Task: estimate the optB88-vdW result for trigonal PbSiGe₂ (P3m1) (constrained to the SnSiGe₂ lattice).
Answer: D(E) averaged from about 0.2 eV below to about 0.2 eV above EF 0.175 states/eV per atom

Task: estimate the DFT-PBE result for tetragonal AlBN₂ (P4̄m2) (-1% isotropic strain within the (100) plane) (remark: without LO-TO splitting).
Answer: maximum zone-center phonon frequency (no LO-TO splitting) 940 cm-1

Q: What does DFT (LDA) give for orthorhombic ordered NbAs₀.₅P₀.₅ (Imm2) (remark: doubtful: it includes the strain energy of another functional's geometry)?
A: The ΔEf is -0.92 eV per atom.

Task: estimate the DFT-PBE result for cubic Ti₂MnOs (Fm3̄m) (under 3 GPa pressure).
Answer: D(E) averaged from about 0.2 eV below to about 0.2 eV above EF 0.648 states/eV per atom, ⟨vF⟩ 4.352 10⁵ m/s, spin polarisation of the electronic states near the Fermi level -29.32 % and maximum spin magnetic moment on a single atom 0.686 μ_B